{"formula": "vacuum-separated HfO₂ (111) slab containing 2 cation planes and constructed from the non-centrosymmetric orthorhombic structure (space group Pca2_1)", "case": "polar axis [001], substitutions of 2 F for one O, 4 per side per 45 Å², surfaces named by the polarization before relaxation", "xc": "one-shot HSE06 on r2SCAN+rVV10 orbitals and geometries", "remark": "not checked against measurements; the film left that phase as it relaxed, and what it became depends on the search; the phase may yet survive in DFT", "slab excess energy over the bulk crystal and isolated HF and H₂O at 0 K, divided by the combined area of both faces [J m-2]": -0.888, "ΔE vs. bulk m-phase (P21/c) and free HF and H₂O at 0 K [meV per cation]": -550.4, "formation energy of the F-substituted slab from the clean slab and HF with loss of H₂O, per O replaced by 2 F (negative if favourable) [eV]": -1.484}